formula & space group & theory & small-sphere absorption in water over the 400–700 nm range [μm²/μm³] & small-sphere absorption in water over the 700–1350 nm range [μm²/μm³] \\
\hline
MgHf2Pt3 & No. 74 & r²SCAN & 26 & 5.6 \\
Sr2Ga3Sn & No. 69 & r²SCAN & 12 & 5.1 \\
MgRhPt & No. 74 & r²SCAN & 15 & 3.2 \\
Mg8Sb & No. 139 & r²SCAN & 10 & 1.6 \\